1. Mg2ZnO3 [P-3m1, #164], under biaxial strain of -1.6% in the (0001) plane: PBEsol energy relative to the unstrained cell 5.984 meV/atom, mean in-plane stress, positive in tension -6.343 GPa
2. t-tellurium, under biaxial strain of -1.5% in the (11-20) plane: LDA energy relative to the unstrained cell 4.177 meV/atom, mean in-plane stress, positive in tension -1.447 GPa
3. ordered Mg0.2Zn0.8O [Cm, #8], under biaxial strain of +2% in the (100) plane: SevenNet-l3i5 (machine-learned potential) energy relative to the unstrained cell 5.511 meV/atom, mean in-plane stress, positive in tension 3.573 GPa
4. corundum-type In2O3 [R-3c], -1% biaxial strain in the (10-10) plane: SevenNet-0 (machine-learned potential) energy relative to the unstrained cell 1.683 meV/atom, mean in-plane stress, positive in tension -2.033 GPa
5. CuZnCr4O8 [I-4m2], +3.6% biaxial strain in the (100) plane, other dimensions held: MACE-MPA-0 (machine-learned potential) (remark: doubtful) energy relative to the unstrained cell 28.23 meV/atom, mean in-plane stress, positive in tension 10.91 GPa
6. barium calcium tungstate [I4/m, #87], under biaxial strain of +1.2% in the (110) plane: PET-OMAD-S (machine-learned potential) energy relative to the unstrained cell 3.183 meV/atom, mean in-plane stress, positive in tension 2.828 GPa
7. LiZnN [F-43m], +1.6% biaxial strain in the (110) plane: CHGNet 0.3.0 (machine-learned potential) energy relative to the unstrained cell 2.324 meV/atom, mean in-plane stress, positive in tension 2.172 GPa
8. NbMo2ReS8, sheet, +3% biaxial strain in its plane: PET-OMAD-S (machine-learned potential) energy relative to the unstrained cell 23.02 meV/atom, mean in-plane stress, positive in tension 4.054 N/m